Relaxed structures from a DFT study of Pd on Si's site at the Frank partial of interstitial type in Si (Fd-3m)

They can include metastable forms and reference structures, such as a clean host or a free molecule. Learned potentials proposed many of the starting structures, and made any amorphous part.

The defect in the dipole's cell (PdSi623, charge -2), relaxed in r2SCAN:
624
Lattice="20.0514 -20.3168 -0.0005 20.2121 20.3168 -0.0013 0 0 15.3992" pbc="T T T"
Si 25.351 -12.395 0.022
Si 18.635 -9.752 0.024
Si 14.101 -9.143 0.013
Si 20.886 -9.011 0.041
Si 14.132 -6.752 0.049
Si 30.043 3.974 0.01
Si 30.038 6.453 0.019
Si 25.577 6.757 0.045
Si 18.809 9.024 0.038
Si 25.604 9.151 0.007
Si 21.062 9.766 0.018
Si 14.338 12.406 0.017
Si 25.368 -10.052 0.056
Si 27.654 -9.522 0.098
Si 27.653 -7.141 0.109
Si 20.914 -6.66 0.078
Si 29.916 -6.556 0.116
Si 23.193 -5.978 0.094
Si 16.364 -5.884 0.07
Si 29.938 -4.16 0.143
Si 23.238 -3.604 0.13
Si 16.384 -3.505 0.118
Si 25.521 -2.9 0.147
Si 11.807 -2.799 0.123
Si 18.661 -2.732 0.125
Si 21.045 2.745 0.124
Si 27.907 2.764 0.114
Si 23.324 3.515 0.113
Si 16.458 3.611 0.137
Si 23.342 5.894 0.066
Si 16.503 5.986 0.097
Si 9.776 6.562 0.13
Si 18.783 6.672 0.077
Si 12.041 7.146 0.116
Si 12.04 9.528 0.096
Si 14.325 10.062 0.055
Si 25.501 -0.485 0.245
Si 18.715 -0.362 0.188
Si 20.99 0.374 0.183
Si 14.171 2.903 0.167
Si 9.756 4.166 0.177
Si 27.766 0.275 0.337
Si 14.181 0.485 0.281
Si 11.922 -0.288 0.428
Pd 31.071 1.523 1.238
Si 8.3 -1.343 1.476
Si 6.013 -1.142 1.603
Si 35.763 -1.883 1.742
Si 33.634 -1.03 1.658
Si 5.945 1.12 1.659
Si 33.353 1.259 1.705
Si 3.834 1.951 1.743
Si 37.781 1.988 1.736
Si 22.084 18.345 1.734
Si 19.72 -19.144 1.753
Si 17.548 -15.985 1.847
Si 6.407 -4.782 1.843
Si 8.521 -3.638 1.845
Si 22.139 16.001 1.837
Si 19.936 19.161 1.753
Si 24.112 -16.065 1.873
Si 19.746 -15.198 1.862
Si 26.438 -13.254 1.945
Si 13.089 -13.125 1.899
Si 19.743 -12.865 1.905
Si 15.27 -12.184 1.906
Si 21.981 -12.14 1.923
Si 15.267 -9.834 1.937
Si 10.801 -9.565 1.901
Si 10.873 -7.192 1.893
Si 33.318 -4.726 1.895
Si 35.601 -4.2 1.868
Si 6.358 4.736 1.9
Si 33.373 4.884 1.878
Si 28.84 7.177 1.9
Si 22.213 9.023 1.946
Si 28.909 9.557 1.893
Si 24.446 9.869 1.926
Si 17.712 12.161 1.917
Si 24.456 12.23 1.889
Si 19.95 12.884 1.897
Si 26.643 13.205 1.87
Si 13.25 13.264 1.943
Si 19.94 15.217 1.853
Si 28.739 -10.441 2.026
Si 22.008 -9.802 1.962
Si 24.287 -9.175 1.983
Si 17.497 -8.997 1.953
Si 30.998 -7.49 2.027
Si 24.316 -6.808 2.015
Si 17.516 -6.638 1.991
Si 26.602 -6.182 2.035
Si 12.977 -6.008 1.976
Si 19.778 -5.875 2.007
Si 12.978 -3.578 2.038
Si 19.813 -3.513 2.046
Si 24.481 2.726 2.043
Si 19.892 3.529 2.044
Si 26.742 3.575 2.026
Si 31.342 3.713 2.001
Si 19.927 5.893 2.004
Si 26.732 6.005 1.97
Si 13.111 6.213 2.044
Si 22.191 6.659 1.986
Si 15.392 6.832 2.018
Si 8.691 7.497 2.04
Si 15.416 9.195 1.982
Si 17.693 9.824 1.959
Si 10.954 10.447 2.024
Si 26.654 -3.765 2.061
Si 28.943 -3.098 2.094
Si 22.1 -2.791 2.059
Si 15.232 -2.72 2.051
Si 22.132 -0.416 2.115
Si 17.576 0.429 2.121
Si 17.603 2.804 2.064
Si 10.793 3.158 2.137
Si 13.072 3.806 2.082
Si 15.311 -0.328 2.178
Si 24.398 0.334 2.157
Si 28.907 -0.615 2.307
Si 10.878 0.722 2.428
Si 30.967 0.235 3.216
Si 8.825 -0.069 3.338
Si 5.036 -1.937 3.55
Si 34.602 1.968 3.543
Si 32.498 -1.558 3.601
Si 2.88 -1.165 3.65
Si 36.762 1.186 3.641
Si 7.147 1.592 3.58
Si 20.741 -18.343 3.683
Si 36.824 -1.128 3.655
Si 2.829 1.15 3.666
Si 18.911 18.361 3.675
Si 20.823 -15.999 3.782
Si 23.041 -15.264 3.801
Si 16.48 -15.205 3.79
Si 16.424 -12.882 3.826
Si 23.071 -12.949 3.845
Si 18.638 -12.086 3.837
Si 11.948 -10.201 3.834
Si 9.721 -6.54 3.807
Si 5.2 -4.228 3.758
Si 9.748 -4.152 3.793
Si 32.236 -3.855 3.815
Si 7.442 3.878 3.822
Si 29.977 4.206 3.835
Si 34.53 4.258 3.795
Si 29.986 6.587 3.834
Si 32.106 7.759 3.822
Si 27.759 10.224 3.818
Si 21.067 12.108 3.825
Si 27.816 12.59 3.798
Si 23.286 12.908 3.81
Si 16.617 12.974 3.834
Si 23.24 15.232 3.767
Si 16.637 15.293 3.786
Si 18.86 16.017 3.773
Si 25.352 -12.393 3.87
Si 25.37 -10.049 3.906
Si 18.642 -9.744 3.875
Si 27.655 -9.518 3.946
Si 14.103 -9.133 3.865
Si 20.893 -9.003 3.891
Si 14.132 -6.745 3.9
Si 20.922 -6.652 3.927
Si 23.203 -5.968 3.943
Si 16.365 -5.881 3.92
Si 23.341 5.897 3.914
Si 16.503 5.986 3.946
Si 18.783 6.672 3.926
Si 25.576 6.76 3.89
Si 18.81 9.024 3.886
Si 25.604 9.153 3.853
Si 12.04 9.529 3.946
Si 21.062 9.766 3.867
Si 14.326 10.06 3.905
Si 14.339 12.404 3.865
Si 27.654 -7.135 3.957
Si 29.915 -6.547 3.962
Si 29.928 -4.147 3.996
Si 23.251 -3.593 3.977
Si 16.385 -3.503 3.969
Si 25.541 -2.888 3.997
Si 11.806 -2.799 3.972
Si 18.661 -2.731 3.975
Si 18.716 -0.361 4.037
Si 20.991 0.375 4.031
Si 21.045 2.746 3.972
Si 27.923 2.82 3.962
Si 14.17 2.903 4.016
Si 23.324 3.517 3.959
Si 16.458 3.611 3.986
Si 9.756 4.165 4.027
Si 9.776 6.562 3.98
Si 12.041 7.146 3.966
Si 25.56 -0.473 4.095
Si 14.179 0.485 4.13
Si 27.835 0.305 4.212
Si 11.919 -0.287 4.278
Si 8.3 -1.342 5.326
Si 31.435 1.409 5.284
Si 6.012 -1.144 5.453
Si 33.735 -1.085 5.513
Si 5.944 1.119 5.509
Si 33.709 1.18 5.487
Si 19.721 -19.144 5.601
Si 35.839 -1.934 5.587
Si 3.833 1.951 5.593
Si 37.783 1.99 5.58
Si 22.08 18.345 5.582
Si 19.93 19.159 5.598
Si 24.112 -16.065 5.723
Si 17.561 -15.984 5.706
Si 19.755 -15.199 5.717
Si 13.066 -13.174 5.74
Si 10.869 -7.183 5.747
Si 6.408 -4.783 5.691
Si 33.331 -4.72 5.738
Si 35.627 -4.235 5.716
Si 8.521 -3.638 5.695
Si 31.2 3.683 5.731
Si 33.307 4.819 5.713
Si 24.457 12.23 5.738
Si 19.952 12.882 5.746
Si 26.644 13.204 5.72
Si 19.942 15.215 5.702
Si 22.141 16.001 5.686
Si 26.438 -13.254 5.795
Si 19.747 -12.866 5.757
Si 15.251 -12.205 5.753
Si 21.983 -12.142 5.774
Si 15.259 -9.848 5.786
Si 22.005 -9.806 5.813
Si 10.797 -9.552 5.757
Si 24.282 -9.182 5.833
Si 17.491 -9.004 5.803
Si 17.514 -6.642 5.841
Si 12.976 -6.004 5.828
Si 6.358 4.737 5.75
Si 26.727 6.025 5.823
Si 22.192 6.66 5.835
Si 28.824 7.219 5.764
Si 22.214 9.023 5.795
Si 15.417 9.194 5.831
Si 28.897 9.586 5.754
Si 17.693 9.825 5.807
Si 24.447 9.869 5.776
Si 17.712 12.163 5.763
Si 13.253 13.268 5.786
Si 28.74 -10.438 5.875
Si 31.001 -7.485 5.874
Si 24.306 -6.819 5.865
Si 26.587 -6.202 5.887
Si 19.778 -5.876 5.855
Si 26.626 -3.796 5.917
Si 12.976 -3.576 5.889
Si 19.815 -3.513 5.893
Si 22.104 -2.789 5.905
Si 15.231 -2.72 5.901
Si 24.48 2.735 5.888
Si 17.603 2.804 5.913
Si 19.892 3.53 5.892
Si 26.735 3.594 5.874
Si 13.072 3.805 5.931
Si 19.927 5.894 5.853
Si 13.111 6.212 5.894
Si 15.393 6.831 5.868
Si 8.692 7.498 5.889
Si 10.955 10.45 5.872
Si 28.903 -3.148 5.961
Si 22.141 -0.414 5.956
Si 15.31 -0.328 6.027
Si 24.414 0.341 5.994
Si 17.575 0.429 5.969
Si 10.792 3.158 5.987
Si 28.825 -0.71 6.227
Si 10.874 0.721 6.279
Si 30.874 0.089 7.111
Si 8.82 -0.069 7.19
Si 5.037 -1.942 7.4
Si 32.537 -1.575 7.428
Si 7.139 1.591 7.433
Si 34.664 1.963 7.439
Si 20.741 -18.345 7.535
Si 2.88 -1.167 7.498
Si 36.839 -1.134 7.514
Si 2.829 1.149 7.517
Si 36.809 1.181 7.512
Si 18.924 18.357 7.532
Si 20.827 -16.001 7.636
Si 16.459 -15.21 7.632
Si 5.203 -4.234 7.611
Si 9.746 -4.149 7.646
Si 34.503 4.253 7.628
Si 23.242 15.231 7.617
Si 16.647 15.278 7.644
Si 18.866 16.013 7.624
Si 23.044 -15.266 7.654
Si 23.072 -12.951 7.696
Si 16.416 -12.888 7.673
Si 25.353 -12.395 7.721
Si 18.632 -12.09 7.685
Si 11.946 -10.214 7.681
Si 18.637 -9.749 7.724
Si 14.099 -9.14 7.713
Si 20.889 -9.008 7.741
Si 14.13 -6.749 7.749
Si 9.72 -6.535 7.662
Si 32.248 -3.864 7.658
Si 7.441 3.876 7.672
Si 29.948 4.175 7.66
Si 29.979 6.559 7.672
Si 25.571 6.766 7.745
Si 32.099 7.742 7.664
Si 18.811 9.024 7.735
Si 25.601 9.158 7.707
Si 21.065 9.765 7.718
Si 27.752 10.238 7.681
Si 21.069 12.107 7.675
Si 14.34 12.405 7.712
Si 27.813 12.601 7.656
Si 23.288 12.907 7.661
Si 16.621 12.963 7.688
Si 25.369 -10.051 7.756
Si 27.655 -9.522 7.797
Si 27.654 -7.14 7.808
Si 20.917 -6.657 7.777
Si 29.918 -6.556 7.815
Si 23.196 -5.974 7.793
Si 16.363 -5.883 7.769
Si 23.241 -3.599 7.829
Si 16.384 -3.505 7.817
Si 11.806 -2.798 7.824
Si 18.661 -2.732 7.822
Si 21.044 2.747 7.82
Si 27.894 2.81 7.811
Si 23.322 3.518 7.808
Si 16.458 3.61 7.836
Si 23.339 5.898 7.765
Si 16.504 5.985 7.796
Si 9.775 6.561 7.829
Si 18.785 6.672 7.775
Si 12.041 7.146 7.814
Si 12.04 9.528 7.793
Si 14.326 10.06 7.752
Si 29.936 -4.16 7.852
Si 25.527 -2.894 7.851
Si 18.718 -0.361 7.883
Si 20.993 0.375 7.874
Si 14.171 2.903 7.866
Si 9.755 4.164 7.876
Si 25.521 -0.475 7.956
Si 14.179 0.485 7.98
Si 11.919 -0.287 8.127
Si 27.779 0.295 8.079
Si 31.384 1.358 9.115
Si 8.295 -1.343 9.179
Si 6.007 -1.143 9.305
Si 33.665 1.157 9.321
Si 35.838 -1.938 9.439
Si 33.728 -1.106 9.367
Si 5.933 1.119 9.364
Si 22.087 18.343 9.435
Si 19.735 -19.145 9.465
Si 8.52 -3.639 9.549
Si 3.818 1.949 9.452
Si 37.802 1.988 9.453
Si 31.178 3.643 9.549
Si 22.144 16 9.536
Si 19.94 19.158 9.454
Si 24.112 -16.069 9.575
Si 17.55 -15.986 9.55
Si 19.747 -15.201 9.564
Si 26.437 -13.256 9.645
Si 13.057 -13.192 9.583
Si 19.742 -12.868 9.606
Si 15.241 -12.215 9.6
Si 21.979 -12.146 9.623
Si 15.253 -9.856 9.635
Si 10.798 -9.56 9.604
Si 10.871 -7.189 9.596
Si 6.407 -4.786 9.551
Si 33.33 -4.728 9.588
Si 35.626 -4.24 9.566
Si 6.357 4.734 9.6
Si 33.286 4.797 9.555
Si 28.827 7.201 9.607
Si 22.214 9.024 9.648
Si 28.901 9.572 9.603
Si 24.448 9.869 9.632
Si 17.715 12.157 9.616
Si 24.457 12.23 9.593
Si 19.953 12.88 9.597
Si 26.646 13.199 9.583
Si 13.254 13.262 9.636
Si 19.946 15.213 9.553
Si 28.739 -10.443 9.725
Si 22.001 -9.81 9.662
Si 24.278 -9.187 9.683
Si 17.485 -9.01 9.652
Si 31.002 -7.496 9.725
Si 24.301 -6.825 9.715
Si 17.509 -6.647 9.69
Si 26.582 -6.21 9.736
Si 12.976 -6.007 9.678
Si 19.772 -5.881 9.705
Si 12.977 -3.578 9.739
Si 19.808 -3.517 9.743
Si 24.468 2.73 9.742
Si 19.893 3.531 9.743
Si 26.722 3.586 9.729
Si 19.928 5.895 9.705
Si 26.724 6.016 9.673
Si 13.111 6.212 9.743
Si 22.194 6.66 9.689
Si 15.393 6.83 9.717
Si 8.69 7.495 9.739
Si 15.417 9.193 9.679
Si 17.695 9.821 9.658
Si 10.955 10.443 9.722
Si 26.618 -3.806 9.765
Si 28.895 -3.161 9.808
Si 22.094 -2.794 9.756
Si 15.232 -2.72 9.75
Si 22.12 -0.418 9.808
Si 17.576 0.43 9.816
Si 17.604 2.805 9.763
Si 10.793 3.158 9.837
Si 13.072 3.806 9.781
Si 15.312 -0.328 9.875
Si 24.382 0.336 9.852
Si 28.806 -0.726 10.072
Si 10.878 0.721 10.128
Si 8.825 -0.068 11.037
Si 30.855 0.073 10.962
Si 5.032 -1.936 11.254
Si 32.525 -1.584 11.283
Si 7.146 1.592 11.278
Si 34.617 1.946 11.285
Si 20.721 -18.347 11.41
Si 2.875 -1.165 11.355
Si 36.839 -1.136 11.363
Si 2.814 1.149 11.383
Si 36.775 1.179 11.361
Si 18.924 18.358 11.383
Si 20.819 -16.003 11.484
Si 23.039 -15.268 11.502
Si 16.447 -15.218 11.478
Si 23.068 -12.954 11.545
Si 16.408 -12.895 11.52
Si 18.625 -12.096 11.534
Si 11.945 -10.223 11.529
Si 9.722 -6.543 11.513
Si 5.197 -4.227 11.462
Si 9.749 -4.155 11.496
Si 32.243 -3.873 11.509
Si 7.442 3.877 11.521
Si 29.952 4.147 11.5
Si 34.49 4.24 11.47
Si 29.986 6.533 11.515
Si 32.097 7.731 11.51
Si 27.769 10.204 11.545
Si 21.066 12.108 11.528
Si 27.822 12.577 11.514
Si 23.284 12.908 11.513
Si 16.622 12.962 11.537
Si 23.238 15.233 11.471
Si 16.649 15.276 11.493
Si 18.866 16.013 11.473
Si 25.349 -12.398 11.571
Si 25.366 -10.056 11.605
Si 18.633 -9.754 11.573
Si 27.652 -9.527 11.646
Si 14.096 -9.145 11.563
Si 20.884 -9.013 11.59
Si 14.129 -6.753 11.599
Si 20.911 -6.662 11.626
Si 23.19 -5.981 11.643
Si 16.362 -5.886 11.619
Si 23.343 5.896 11.619
Si 16.503 5.986 11.647
Si 18.783 6.673 11.627
Si 25.58 6.758 11.601
Si 18.809 9.025 11.589
Si 25.606 9.149 11.561
Si 12.04 9.526 11.645
Si 21.062 9.766 11.569
Si 14.327 10.056 11.601
Si 14.342 12.399 11.56
Si 27.649 -7.148 11.658
Si 29.915 -6.567 11.662
Si 29.929 -4.176 11.696
Si 23.233 -3.606 11.677
Si 16.383 -3.507 11.668
Si 25.517 -2.907 11.699
Si 11.807 -2.8 11.674
Si 18.659 -2.734 11.674
Si 18.71 -0.363 11.734
Si 20.982 0.375 11.727
Si 21.042 2.746 11.673
Si 27.89 2.793 11.659
Si 14.171 2.903 11.716
Si 23.321 3.517 11.664
Si 16.459 3.611 11.686
Si 9.756 4.164 11.727
Si 9.776 6.561 11.679
Si 12.041 7.145 11.665
Si 25.499 -0.488 11.8
Si 14.181 0.485 11.829
Si 27.75 0.271 11.918
Si 11.922 -0.288 11.977
Si 8.301 -1.342 13.026
Si 31.33 1.287 12.983
Si 6.014 -1.142 13.153
Si 33.728 -1.11 13.218
Si 5.948 1.12 13.21
Si 33.62 1.151 13.183
Si 19.679 -19.144 13.332
Si 35.838 -1.938 13.286
Si 3.837 1.951 13.296
Si 37.726 1.983 13.329
Si 22.074 18.347 13.29
Si 19.923 19.16 13.312
Si 24.111 -16.065 13.424
Si 17.54 -15.989 13.398
Si 19.74 -15.206 13.412
Si 13.054 -13.202 13.43
Si 15.238 -12.22 13.448
Si 10.873 -7.197 13.447
Si 6.407 -4.782 13.394
Si 33.335 -4.739 13.428
Si 35.627 -4.239 13.411
Si 8.521 -3.638 13.396
Si 31.187 3.587 13.382
Si 33.279 4.786 13.4
Si 24.456 12.229 13.441
Si 19.95 12.884 13.449
Si 26.642 13.204 13.424
Si 19.938 15.217 13.408
Si 22.136 16.003 13.389
Si 26.438 -13.254 13.495
Si 19.736 -12.873 13.455
Si 21.973 -12.151 13.473
Si 15.253 -9.859 13.484
Si 21.995 -9.816 13.511
Si 10.8 -9.572 13.456
Si 24.271 -9.196 13.532
Si 17.485 -9.011 13.501
Si 17.51 -6.648 13.54
Si 12.976 -6.01 13.528
Si 6.357 4.736 13.45
Si 26.737 6.002 13.53
Si 22.192 6.659 13.538
Si 28.868 7.132 13.487
Si 22.213 9.022 13.497
Si 15.416 9.196 13.532
Si 28.92 9.525 13.475
Si 17.692 9.826 13.511
Si 24.447 9.868 13.479
Si 17.711 12.164 13.472
Si 13.255 13.254 13.482
Si 28.739 -10.441 13.576
Si 31.001 -7.493 13.576
Si 24.291 -6.837 13.564
Si 26.569 -6.227 13.586
Si 19.773 -5.882 13.556
Si 26.597 -3.832 13.614
Si 12.977 -3.58 13.588
Si 19.809 -3.518 13.594
Si 28.865 -3.198 13.644
Si 22.095 -2.794 13.608
Si 15.231 -2.721 13.6
Si 24.475 2.724 13.594
Si 17.603 2.804 13.614
Si 19.892 3.529 13.595
Si 26.737 3.574 13.584
Si 13.073 3.806 13.631
Si 19.927 5.893 13.555
Si 13.111 6.212 13.594
Si 15.393 6.832 13.568
Si 8.691 7.496 13.589
Si 10.955 10.445 13.573
Si 22.116 -0.418 13.658
Si 15.311 -0.328 13.727
Si 24.377 0.333 13.701
Si 17.576 0.429 13.67
Si 10.793 3.158 13.687
Si 28.774 -0.784 13.87
Si 10.879 0.721 13.978
Si 30.778 -0.058 14.801
Si 8.827 -0.07 14.887
Si 5.037 -1.938 15.099
Si 32.507 -1.615 15.106
Si 7.15 1.592 15.129
Si 20.742 -18.344 15.236
Si 2.881 -1.165 15.2
Si 36.81 -1.132 15.225
Si 2.83 1.15 15.217
Si 36.677 1.181 15.249
Si 34.484 1.949 15.192
Si 18.902 18.364 15.241
Si 20.821 -16 15.332
Si 16.45 -15.218 15.327
Si 5.199 -4.228 15.308
Si 9.748 -4.153 15.343
Si 32.257 -3.894 15.348
Si 34.488 4.251 15.318
Si 23.239 15.233 15.317
Si 18.854 16.019 15.327
Si 23.04 -15.265 15.351
Si 23.07 -12.951 15.394
Si 16.408 -12.893 15.369
Si 18.626 -12.095 15.383
Si 11.95 -10.226 15.38
Si 9.721 -6.54 15.358
Si 7.442 3.878 15.371
Si 32.11 7.722 15.368
Si 27.757 10.223 15.375
Si 21.066 12.109 15.376
Si 27.816 12.59 15.351
Si 23.284 12.908 15.36
Si 16.615 12.975 15.394
Si 16.633 15.294 15.354
